DFT results

A neutral Ti vacancy (next to 1 Ir, 4 Rh and 9 Ti) in tetragonal RhIrTi4 (P4/mmm, tetragonal) (24-atom supercell) was studied in HSE12s, where its electronic DOS in a window of about ±0.4 eV centered on the Fermi energy equals 0.553 states/eV per atom.
Within PET-OMAD-S (machine-learned potential), the trigonal AlGa2Pt2 (11-20) surface (P-3m1, trigonal) (film 12.7 angstroms in thickness) is found to have a surface energy per unit area of 1.2 J m⁻².
Within rVV10, a neutral Te vacancy (site 1 of 4) in trigonal TiHf3Se4Te4 (P3m1, trigonal) (supercell size: 36 atoms, reference: pure elements) is found to have an E_f of 1.6 eV.
A (010) thin film of AlAg5La6 (approximately 8 Å thick, {110} in cubic notation, with gold replacing the outermost silver) was studied in HSE12s, where its electronic DOS in a window of about ±0.2 eV centered on the Fermi energy equals 0.756 states/eV per atom.
A W substitutional on Si in trigonal TaSi2 (P3212, trigonal) (1/18 substitution) was studied in DFT-LDA (remark: doubtful: it includes the strain energy of another functional's geometry), where its ΔE_sub equals 2.6 eV.
A neutral Bi-on-Nb antisite defect in orthorhombic NbBi3O7 (C2221, orthorhombic) (44-atom supercell) was studied in HSE06 hybrid DFT, where its computed widest gap in the density of states around EF equals 2.196 eV and its computed HOMO-LUMO gap equals 2.196 eV.
Within HSE06+D3, a 2D sheet of CdI2-type VBr2 (1-layer-thick film) (remark: not the ground state) is found to have an ionization potential (IP) of 6.4 eV.
Within HSEsol, hexagonal Rh3BaGe2 (P6/mmm, hexagonal) is found to have an electronic DOS in a window of about ±0.4 eV centered on the Fermi energy of 0.265 states/eV per atom.
Within r2SCAN meta-GGA, Ir4NbSn7 (Fd-3m) (far pair) (remark: doubtful) is found to have an electronic DOS in a window of about ±0.4 eV centered on the Fermi energy of 0.378 states/eV per atom and a pairwise interaction energy ΔE_int (positive = repulsive) of 0.513 eV.
orthorhombic Al2GeO5 (Cmcm, orthorhombic) was studied in MACE-MPA-0+D3(BJ) (machine-learned potential), where its elastic-constant Debye temperature TD equals 746.0 K.
Within DFT-LDA, the (001) surface of Ti6CoCu5 (C2/m) (12.6 Å film) (remark: doubtful: it includes the strain energy of another functional's geometry) is found to have a surface energy per unit area of 2.3 J m⁻².
Within r2SCAN meta-GGA, A-site-ordered perovskite Cu3Fe4LuO12 (remark: doubtful) is found to have an electronic DOS in a window of about ±0.4 eV centered on the Fermi energy of 0.220 states/eV per atom, a spin polarization near the Fermi level of 23.39 % and a largest local magnetic moment (spin contribution) of 3.455 μ_B.
Within DFT (PBEsol), a Nb substitutional on Hf in orthorhombic Hf2PbBaO6 (Amm2, orthorhombic) (1/6 substitution) is found to have a ΔE_sub of 3.0 eV.
A Ga substitutional on Ta in wolframite-type TaScO4 (1/4 substitution) was studied in MACE-MPA-0 (machine-learned potential), where its ΔE_sub equals 8.2 eV.
A neutral Mn vacancy in H2MnSeO5 (C2/c) (36-atom cell) was studied in TASK (remark: not the ground state), where its total spin moment per cell equals 13 μ_B and its largest local magnetic moment (spin contribution) equals 4.556 μ_B.
Within DFT (PBEsol), a neutral Te vacancy (site 5 of 5) in triclinic Zn3Cd3STe5 (P1, triclinic) (supercell size: 24 atoms, reference: pure elements) is found to have an E_f of 2.5 eV.
Within r2SCAN meta-GGA, Tl substituting for Al in Y4RhAl (F-43m) (1 in 4) is found to have a lattice parameter a of 13.56 angstrom, an average distance from the impurity site to the 12 nearest atoms of 3.309 angstrom and a ΔV/V (per-atom volumes) of 0.934 %.
A neutral O vacancy in antiperovskite InLa3O (40-atom supercell) was studied in r2SCAN meta-GGA, where its electronic DOS in a window of about ±0.4 eV centered on the Fermi energy equals 0.735 states/eV per atom.
tetragonal Al2Ga2SrBa (P4mm, tetragonal) was studied in r2SCAN meta-GGA, where its lattice parameter a equals 4.442 angstrom and its lattice constant c equals 8.057 angstrom.
Within PBEsol+DMFT, monoclinic Cu3Ni2 (C2/m, monoclinic) is found to have a max. long-lived d moment (PM state) of 0.236 μ_B, a largest instantaneous d-electron local moment of 1.000 μ_B and a quasiparticle mass enhancement of 1.864.
Within HSE12s, the (010) surface of Ca5S4Se (C2/m) (4.0 Å film) is found to have an ionization potential (IP) of 5.6 eV.
A neutral Ba vacancy (site 1 of 2) in rhombohedral NbBiBa2O6 (R3, rhombohedral) (30-atom supercell) was studied in r2SCAN meta-GGA (remark: doubtful: the moment doesn't fit the electron count, so bands are partly filled on this k-mesh), where its total spin moment per cell equals 0.875 μ_B and its largest local magnetic moment (spin contribution) equals 0.097 μ_B.
tetragonal NiMnYGe2 (I-4m2, tetragonal) was studied in PBEsol+DMFT, where its max. long-lived d moment (PM state) equals 2.991 μ_B and its largest instantaneous d-electron local moment equals 3.268 μ_B.
Within r2SCAN meta-GGA, the tetragonal CrBaS2 (100) surface (P4/nmm, tetragonal) (film 9.1 angstroms in thickness) is found to have an electronic DOS in a window of about ±0.2 eV centered on the Fermi energy of 0.346 states/eV per atom, a spin polarization near the Fermi level of 100 % and a largest local magnetic moment (spin contribution) of 3.797 μ_B.
trigonal ZnAg2La6 (P-3m1, trigonal) was studied in PET-MAD-S 1.6 (machine-learned potential), where its mean atomic volume equals 30 Å^3/atom.
A neutral Tl-on-I antisite defect (next to 1 Fr and 5 Tl) in orthorhombic Tl3FrI4 (Cmmm, orthorhombic) (supercell size: 32 atoms, reference: pure elements) was studied in BEEF-vdW (remark: doubtful: it includes the strain energy of another functional's geometry), where its E_f equals 3.6 eV.
zircon VDyO4 was studied in r2SCAN meta-GGA, where its largest local magnetic moment (spin contribution) equals 4.858 μ_B. Experiment gives it an ordered moment of 9 μB (for Dy, 1.85 K).
Within rev-vdW-DF2, a neutral Al vacancy (site 2 of 4) in trigonal Al2Ga2TeSe3 (P3m1, trigonal) (supercell size: 48 atoms, reference: pure elements) is found to have an E_f of 2.8 eV.
A neutral Se interstitial in trigonal KCsSeF6 (P312, trigonal) (supercell size: 27 atoms, reference: pure elements) was studied in MACE-MPA-0 (machine-learned potential), where its E_f equals 2.6 eV.
Within DFT (PBEsol), TlSe-type KInS2 (I4/mcm) is found to have a computed band gap of 2.2 eV.
A neutral Ga-on-Sb antisite defect (next to 4 In) in triclinic GaIn3PSb3 (P1, triclinic) (32-atom supercell) was studied in r2SCAN meta-GGA, where its computed HOMO-LUMO gap equals 0.000 eV.
monoclinic Mg6TeSe5 (C2/m, monoclinic) was studied in vdW-DF-cx (remark: doubtful), where its harmonic mean of the directional hole effective masses equals 0.636 m₀.